Relaxed structures from a DFT study of these cases:
- bulk tetragonal (P4mm) PbZr0.5Ti0.5O3; ordered alloy, stress-free
- bulk CsCl-type IrAl; stress-free
- a shorted capacitor of tetragonal (P4mm) PbZr0.5Ti0.5O3 (001) between Ir-ended IrAl(001) electrodes; 17 cation planes thick, ending in (Zr,Ti)O2, ordered alloy, CsCl-type IrAl strained to fit the film, abrupt single-domain model

They can include metastable forms, forms that only their symmetry keeps from distorting, and reference structures, such as a clean host or a free molecule. Many lattices were held, and may come from another functional. Learned potentials proposed many of the starting structures, and made any amorphous part.

A periodic stack of film and electrode (12 Al, 16 Ir, 52 O, 16 Pb, 9 Ti and 9 Zr atoms), relaxed in r2SCAN+rVV10 with its third lattice vector free:
114
Lattice="5.6398 0 0 0 5.6398 0 -2.8199 2.8199 47.0679" pbc="T T T"
O 1.363 1.457 1.576
O 4.277 1.457 1.576
O 1.363 4.183 1.576
O 4.277 4.183 1.576
Ti 0 2.82 1.927
Zr 2.82 5.64 1.854
O 0 2.82 3.703
O 2.82 5.64 3.857
Pb 2.82 2.82 4.193
Pb 0 5.64 4.193
O 1.362 1.458 5.797
O 4.278 1.458 5.797
O 1.362 4.181 5.797
O 4.278 4.181 5.797
Ti 0 2.82 6.148
Zr 2.82 5.64 6.071
O 0 2.82 7.921
O 2.82 5.64 8.079
Pb 2.82 2.82 8.414
Pb 0 5.64 8.414
O 1.362 1.458 10.017
O 4.278 1.458 10.017
O 1.362 4.181 10.017
O 4.278 4.181 10.017
Zr 2.82 5.64 10.289
Ti 0 2.82 10.368
O 0 2.82 12.14
O 2.82 5.64 12.297
Pb 2.82 2.82 12.633
Pb 0 5.64 12.633
O 1.362 1.458 14.235
O 4.278 1.458 14.235
O 1.362 4.181 14.235
O 4.278 4.181 14.235
Zr 2.82 5.64 14.506
Ti 0 2.82 14.587
O 0 2.82 16.359
O 2.82 5.64 16.516
Pb 2.82 2.82 16.852
Pb 0 5.64 16.852
O 1.362 1.458 18.455
O 4.278 1.458 18.455
O 1.362 4.181 18.455
O 4.278 4.181 18.455
Zr 2.82 5.64 18.726
Ti 0 2.82 18.807
O 0 2.82 20.578
O 2.82 5.64 20.736
Pb 2.82 2.82 21.073
Pb 0 5.64 21.073
O 1.362 1.458 22.675
O 4.278 1.458 22.675
O 1.362 4.181 22.675
O 4.278 4.181 22.675
Zr 2.82 5.64 22.945
Ti 0 2.82 23.03
O 0 2.82 24.801
O 2.82 5.64 24.956
Pb 2.82 2.82 25.294
Pb 0 5.64 25.294
O -1.357 4.177 26.897
O 1.357 4.177 26.897
O -1.357 7.103 26.897
O 1.357 7.103 26.897
Zr 2.82 5.64 27.156
Ti 0 2.82 27.259
O 0 2.82 29.054
O 2.82 5.64 29.154
Pb 2.82 2.82 29.475
Pb 0 5.64 29.475
O -1.36 4.18 31.025
O 1.36 4.18 31.025
O -1.36 7.1 31.025
O 1.36 7.1 31.025
Zr 2.82 5.64 31.333
Ti 0 2.82 31.357
Ir -1.396 4.216 33.222
Ir 1.396 4.216 33.222
Ir -1.396 7.064 33.222
Ir 1.396 7.064 33.222
Al 0 2.82 34.726
Al 2.82 2.82 34.656
Al 0 5.64 34.656
Al 2.82 5.64 34.683
Ir -1.412 4.232 36.274
Ir 1.412 4.232 36.274
Ir -1.412 7.047 36.274
Ir 1.412 7.047 36.274
Al 0 2.82 37.832
Al 2.82 2.82 37.837
Al 0 5.64 37.837
Al 2.82 5.64 37.844
Ir -1.407 4.227 39.384
Ir 1.407 4.227 39.384
Ir -1.407 7.053 39.384
Ir 1.407 7.053 39.384
Al 2.82 5.64 40.933
Al 0 2.82 40.988
Al 2.82 2.82 40.984
Al 0 5.64 40.984
Ir -1.422 4.242 42.427
Ir 1.422 4.242 42.427
Ir -1.422 7.037 42.427
Ir 1.422 7.037 42.427
O -1.467 4.287 44.5
O 1.467 4.287 44.5
O -1.467 6.992 44.5
O 1.467 6.992 44.5
Zr 0 2.82 44.692
Ti 2.82 5.64 44.856
O 2.82 5.64 46.618
O 0 2.82 46.682
Pb 2.82 2.82 47.029
Pb 0 5.64 47.029
